Calculated properties

r²SCAN run on a-In–Ga–Zn–O with cation ratio In:Ga:Zn = 10:1:1, In atom (bonded to 6 O at 2.08 to 2.33 Å), pristine structure from quench run 5 (remark: such values missed their lab check, which had only other elements; a learned potential made the glass) finished: C_Q(¹¹⁵In) = 110 MHz, ηQ = 0.62
r²SCAN run on NbAl3 in I4/mmm, D022 structure, in shear on (001) along [010], other stresses relaxed finished: separation of the niobium–aluminum neighbours most extended by the load when sheared to 0% strain = 2.875 Å, separation of the niobium–aluminum neighbours most extended by the load when sheared to 1.4% strain = 2.897 Å, separation of the niobium–aluminum neighbours most extended by the load when sheared to 3.5% strain = 2.932 Å, separation of the niobium–aluminum neighbours most extended by the load when sheared to 7% strain = 2.996 Å, separation of the niobium–aluminum neighbours most extended by the load when sheared to 10.5% strain = 3.066 Å, separation of the niobium–aluminum neighbours most extended by the load when sheared to 14% strain = 3.144 Å
RPBE on r2SCAN geometries run on Ni3Si (trinickel silicide) in Pm-3m, interstitial Co diffusion (remark: not checked against measurements) finished: Em in the (010) plane = 0.25 eV, migration barrier in all three dimensions = 1.34 eV, highest saddle-point energy along the Co diffusion path relative to bulk Co = 3.75 eV
r²SCAN run on HfZrO4 (HZO) in Pc, H interstitial paired with a Sc substitutional on Hf, ordered alloy, lowest-energy configuration for each charge state (remark: not checked against measurements) finished: charge-state transition level (0/-2) referenced to the VBM = 3.40 eV, dε(0/-2)/dP, referenced to the VBM = 8 meV/GPa, d[EC − ε(0/-2)]/dP = 5 meV/GPa
PBEsol on HSE06 geometries run on β-silicon nitride, Pd substitutional on Si, charge state -2, S = 1, approximately Cs symmetry finished: total net spin on nitrogen atoms = 0.80 electrons, total net spin on palladium atoms = 1.09 electrons, total net spin on silicon atoms = 0.11 electrons
GGA-PBEsol run on TiN (titanium nitride) in Fm-3m, S randomly substituted for N, 24% of N sites, equivalent to 12.0 per 100 total lattice sites finished: root-mean-square displacement of atoms from their ideal lattice positions = 0.22 Å, largest principal strain against the equal-volume perfect lattice in any cell, good to 2 points = 0.8 %
RPBE on r2SCAN geometries run on Y on Ni's site in amorphous Ni55W45, mean over sites (remark: not checked against measurements; a learned potential made the glass) finished: energy of substitution with Y and Ni chemical potentials taken from the bulk elements = 1.73 eV
r2SCAN+rVV10 run on amorphous WO3, reaction W-O + H2S → W-SH + H-O of one molecule with one W-O bond, at one 1.81 Å bond picked as typical, with the attacked W bonded to 4 O, and the leaving O to 2 W at an angle of 124° to the bond, at the transition state (remark: a learned potential made the glass; its cells are open ones, with large voids; the attacked bond doesn't fully break) finished: partial-Hessian imaginary frequency (remaining host atoms fixed) = 826 cm-1, W–O distance (attacked atom to leaving atom) = 1.99 Å, W–S_mol distance at the attacked W = 2.59 Å, distance between the S of the molecule and the transferred H = 1.64 Å, O···H distance (leaving atom to transferred atom) = 1.19 Å
HSE run on Hf_Mo–H_ad complex in free-standing monolayer 2H-MoSe2 finished: q at EF = E_VBM + Eg/2 = -1 e, stable charge state, max. = 0.00 e, minimum stable charge state = -1 e
r²SCAN run on Co_Ti substitutional defect at the coherent heterointerface of C54 TiSi2(001) and α-quartz SiO2(0001) (O-terminated), minimum-energy site, area per solute 0.59 nm², surface cells matched 1:1, θ = 0.1°, ε(SiO2) = -2.9% and -3.4%, a < b < c convention (remark: an idealized interface, with no sites tried inside the SiO2) finished: solute-to-nearest-Si distance for the Co solute = 2.24 Å, solute-to-nearest-Ti distance for the Co solute = 2.92 Å, solute-to-nearest-O distance for the Co solute = 2.94 Å, Bader charge of the cobalt solute = -0.46 e, Hirshfeld magnetic moment of the cobalt solute = 0.00 Bohr magnetons, Voronoi polyhedral volume of the Co solute atom = 13.0 Å^3
G0W0@ωB97X-D3(BJ)//ωB97X-D3(BJ) run on gaseous OsS2, name: osmium disulfide (remark: not checked against measurements) finished: ionisation energy of occupied level 13, counted from the highest, degenerate levels grouped = 12.7 eV, ionisation energy of occupied level 14, counted from the highest, degenerate levels grouped = 13.1 eV, ionisation energy of occupied level 15, counted from the highest, degenerate levels grouped = 13.2 eV, ionisation energy of occupied level 16, counted from the highest, degenerate levels grouped = 13.6 eV, ionisation energy of occupied level 17, counted from the highest, degenerate levels grouped = 21.3 eV, ionisation energy of occupied level 18, counted from the highest, degenerate levels grouped = 21.9 eV
r2SCAN-D4/SMD//B3LYP-D4 run on Si-N bond scission by aqueous HF in Si(OH)3-NH2 (a model cluster for Si3N4), etchant at 1 mol/L, no additional explicit waters, associative path (remark: this method missed its lab check) finished: G_rel of the reactant complex (RC) at 25 °C, with the infinitely separated reactants set to zero = -11.5 kJ mol⁻¹, G(TS1) − G(separated reactants) for Si–F formation at 25 °C = 9.3 kJ mol⁻¹, G_rel of the intermediate (adduct, 25 °C, separated reactants as reference) = -81.5 kJ mol⁻¹, ΔG_TS2 relative to the free reactants (Si-N breaking, T = 25 °C) = -60.5 kJ mol⁻¹, ΔG(separated reactants → product complex) at 25 °C = -82.3 kJ mol⁻¹